DFT results

Formula & Space group & Case & Theory & Remark & Result \\
\hline
intermetallic Zr4Cu3 & I4/mmm & (110) facet, 11.4 Å film & PBEsol & - & electronic density of states near the Fermi level (within about 0.2 eV) 0.868 states/eV per atom \\
intermetallic Pt3Pd & P63/mmc & (0001) facet, 9.3 Å film & MACE-MPA-0 (machine-learned potential) & - & specific surface energy 1.43 J m⁻² \\
intermetallic MgScIr4Ga2 & P4/mmm & - & MACE-MPA-0 (machine-learned potential) & - & E_f -0.62 eV/atom \\
Hf4C2AsTe & P-6m2 & (11-20) facet, 6.9 Å film & HSE12s & doubtful: it includes the strain energy of another functional's geometry & specific surface energy 2.04 J m⁻² \\
Heusler Co2MnGa & Fm-3m & substitutional Mo on the Mn site, 1 in 8 & PET-OMat-S (machine-learned potential) & - & energy of substitution 0.25 eV \\
Ni2Ge & P-62m & Al substituting for Ge (site 1 of 2), 1 in 9 & SCAN+rVV10 & doubtful: it includes the strain energy of another functional's geometry & energy of substitution -0.22 eV \\
titanium telluride Ti2Te3 & R-3 & neutral antisite Te on the Ti sublattice (7-fold site), 30-atom cell & r2SCAN & - & electronic density of states near the Fermi level (within about 0.4 eV) 0.756 states/eV per atom \\
niobium tungsten molybdenum carbide NbWMo2C2 & P21 & - & vdW-DF-C09 & - & electronic density of states near the Fermi level (within about 0.4 eV) 0.504 states/eV per atom \\